DFT results

When AcTc2Ru2Ge2 (Cmmm) is calculated with DFT (r2SCAN), the magnetic moment is 0.00 μ_B/atom.

We ran DFT (r2SCAN) on YSi2B2 (I4/mmm) and found that its atomic volume is 13.2 A^3/atom.

We ran DFT (r2SCAN) on ZnIBr3 (Fddd) and found that its ε_∞ is 4.20.

When Cr2Ti2CN3 (P4/mmm) is calculated with DFT (r2SCAN), the atomic volume is 9.3 A^3/atom.